{"compound": "ZrNbGe", "space_group": "Pnma", "method": "r2SCAN", "permittivity at 633 nm (ε1)": 3.2, "permittivity at 633 nm (ε2)": 21}